Simulation summary

gas-phase reaction Si(CH3)3(OCH3) + SiH(OSiH3)3 → SiH(CH3)3 + Si(OCH3)(OSiH3)3, second reactant: a molecular model of a hydride; surface modeled: silica by PW6B95-D3(BJ)//ωB97X-D3(BJ) (remark: not checked against measurements) => activation enthalpy at 298 K (from separated reactants, singlet path) 96.5 kJ/mol
gas-phase protolysis Ru(C2H5)Cp(CO)2 + CH3CH(CH3)OH → Ru(CH3CH(CH3)O)Cp(CO)2 + C2H6 by r2SCAN-D4//ωB97X-D3(BJ) (remark: the same calculation in ωB97M-V missed its lab check on activation energies) => activation enthalpy at 298 K (from separated reactants, singlet path) 178.1 kJ/mol
the gas-phase reaction Ru(EtCp)2 + H2O → Ru(EtCp)(OH) + EtCpH by ωB97M-V//PBE0-D3(BJ) (remark: not checked against measurements; the saddle lies below the separated products; the barrier from the reactants' complex may be much higher) => activation enthalpy at 298 K (one step, from separated reactants) 210.7 kJ/mol, Gibbs energy of activation at 298 K and 1 bar (one step, from separated reactants) 252 kJ/mol, Gibbs energy of activation at 500 K and 1 bar (one step, from separated reactants) 281 kJ/mol, Gibbs energy of activation at 700 K and 1 bar (one step, from separated reactants) 310 kJ/mol
gas-phase reaction Ga(OiPr) → Ga(OH) + propene by r2SCAN-D4//PBE0-D3(BJ) (remark: not checked against measurements) => activation enthalpy at 298 K (one step) 242.2 kJ/mol
gas-phase reaction MoOBr3 + NH3 → MoOBr2(NH2) + HBr by PBE0-D3(BJ) (remark: not checked against measurements; the barrier from the reactants' complex may be much higher) => activation enthalpy at 298 K (one step, from separated reactants) 46.7 kJ/mol, activation entropy at 298 K and 1 bar (one step, from separated reactants) -153 J/(mol K)
gas-phase reaction MoF4 + H2 → MoHF3 + HF by ωB97M-V//PBE0-D3(BJ) (remark: not checked against measurements; oxidative addition wasn't searched) => activation enthalpy at 298 K (one step, from separated reactants) 124.8 kJ/mol, Gibbs energy of activation at 298 K and 1 bar (one step, from separated reactants) 157 kJ/mol, Gibbs energy of activation at 500 K and 1 bar (one step, from separated reactants) 179 kJ/mol, Gibbs energy of activation at 700 K and 1 bar (one step, from separated reactants) 202 kJ/mol
exchange reaction Ga(CH3)3(g) + BCl3(g) → Ga(CH3)2Cl(g) + BCl2CH3(g) by CCSD(T)//ωB97X-D3(BJ) (remark: not checked against measurements; its basis overbinds saddles with such heavy atoms, so the barrier is probably too low) => activation enthalpy at 298 K (from separated reactants, singlet path) 20.7 kJ/mol
gas-phase reaction SiMe3(OMe) → SiHMe3 + HCHO by PBE0-D3(BJ) (remark: not checked against measurements) => activation enthalpy at 298 K (one step) 300.4 kJ/mol, activation entropy at 298 K and 1 bar (one step) -13 J/(mol K)
the gas-phase reaction Hf(CH3)2Cp2 + SiF(OH)(OSiH3)2 → Hf(OSiF(OSiH3)2)(CH3)Cp2 + CH4, second reactant: a molecular model of a silanol beside a fluoride; surface modeled: silica by ωB97M-V//ωB97X-D3(BJ) (remark: not checked against measurements) => activation enthalpy at 298 K (from separated reactants, singlet path) 1.3 kJ/mol
the gas-phase reaction SiMe3(NiPr2) → SiHMe3 + iPrN=CMe2 by ωB97M(2)//PBE0-D3(BJ) (remark: not checked against measurements) => activation enthalpy at 298 K (one step) 324.0 kJ/mol
gas-phase reaction InEt2(hmds) + H2O → InEt(hmds)(OH) + C2H6, hmds: bis(trimethylsilyl)amido by CCSD(T)//PBE0-D3(BJ) (remark: not checked against measurements; the barrier from the reactants' complex may be much higher) => activation enthalpy at 298 K (one step, from separated reactants) 58.0 kJ/mol
the gas-phase silylation MoO2I2 + SiH4 → MoO2(SiH3)I + HI by PBE0-D3(BJ)//ωB97X-D3(BJ) (remark: not checked against measurements) => activation enthalpy at 298 K (from separated reactants, singlet path) 140.5 kJ/mol